At the r2SCAN level, a configurationally random alloy of LaₓNd₁₋ₓAlO₃ (x = 0.762) [Pm3̄m, #221] shows a ΔH_f of -3.60 eV atom⁻¹. At the r2SCAN+U level, the (001) surface of tetragonal strontium nickel tungstate (terminated by a half layer of Sr₂O₂, with NiWO₄ beneath) shows a computed electronic band gap of the surface of 2.79 eV. According to HSE06, a B–vacancy defect pair (B_Si–V_C) in 4H-carborundum has a pairing energy (Fermi level at the valence band maximum, positive if bound) of 2.02 eV, a pairing energy (Fermi level in the middle of the gap, positive if bound) of 2.32 eV, a pairing energy (Fermi level at the conduction band minimum, positive if bound) of 0.09 eV and a pairing energy (neutral defects, positive if bound) of 3.28 eV. At the r2SCAN+rVV10 level, the (021) surface of In2Te [Cmcm] (ending in Te over In) shows a γ_surf of 0.42 J/m^2.